| Formula | Space group | Case | Theory | Remark | Result |
|---|---|---|---|---|---|
| α-Al2O3 | R-3c | C on Al's site next to Zn on Al's site, charge +2, spin 1, about C1 symmetry, nucleus: O with 2 Al at 1.86 to 1.90 Å and 1 Zn at 1.96 Å, with the most spin | DD-PBE0 on HSE06 geometries | - | isotropic ¹⁷O hyperfine coupling a -30.2 MHz; axial ¹⁷O hyperfine coupling b (A∥ = a + 2b) -63.3 MHz; quadrupole coupling eQVzz/h of ¹⁷O -13.8 MHz; net spin on the atom (in its Voronoi cell) 0.831 electrons |
| polar orthorhombic hafnia | Pca21 | defect pair of a Sc-on-Hf substitution and H at an interstitial site (Sc_Hf–H_i), charge -1, spin 1/2, about C1 symmetry, nucleus: O with 1 H at 1.03 Å, 1 Sc at 2.14 Å and 2 Hf at 2.18 to 2.30 Å, 1.03 Å from the atom with the most spin | DD-PBE0 on HSE06 geometries | this charge is never the stable one; the electron may be partly the host's own | isotropic ¹⁷O hyperfine coupling a -94.4 MHz; axial ¹⁷O hyperfine coupling b (A∥ = a + 2b) -15.5 MHz; quadrupole coupling eQVzz/h of ¹⁷O -5.70 MHz; net spin on the atom (in its Voronoi cell) 0.093 electrons |
| monoclinic zirconium dioxide | - | Sn-on-Zr substitution (Sn_Zr), charge -1, spin 1/2, about C1 symmetry, nucleus: O with 2 Zr at 2.03 to 2.12 Å and 1 Sn at 2.10 Å, 2.1 Å from the atom with the most spin | DFT-HSE06 | this charge is never the stable one | isotropic ¹⁷O hyperfine coupling a -75.6 MHz; axial ¹⁷O hyperfine coupling b (A∥ = a + 2b) -9.44 MHz; quadrupole coupling eQVzz/h of ¹⁷O -2.86 MHz; field-gradient asymmetry η 0.35; net spin on the atom (in its Voronoi cell) 0.065 electrons; net s spin on the atom (in its PAW sphere) 0.009 electrons |